First-principles data

## a-HfO2 slab with 6.7 surface OH per nm², reaction O-H* + MoCp2H2 → O-MoH(C5H5)2* + H2 (MoCp2H2 = bis(cyclopentadienyl)dihydridomolybdenum), 1.19 nm² cell, gas at 10 Pa
transition-state theory on r2SCAN+rVV10 results
remark: this method missed its lab check on sticking probabilities; one patch of a glass that a learned potential made; with estimated vibrations
log10 of the net rate per site in s⁻¹ at 150 °C, for this reaction in the absence of competing ones: -12.2
log10 of the net rate per site in s⁻¹ at 250 °C, for this reaction in the absence of competing ones: -8.6
log10 of the net rate per site in s⁻¹ at 350 °C, for this reaction in the absence of competing ones: -7.2
log10 of the net rate per site in s⁻¹ at 450 °C, for this reaction in the absence of competing ones: -6.2